* monoclinic CuAuAg$_3$ (space group C2/c, No. 15): EAM (force field) (remark: doubtful: the cell and its end members may not have kept one structure) ΔH$_{mix}$ relative to Au$_2$Ag$_3$ (Immm) and Cu$_2$Ag$_3$ (Immm) -18.88 meV per atom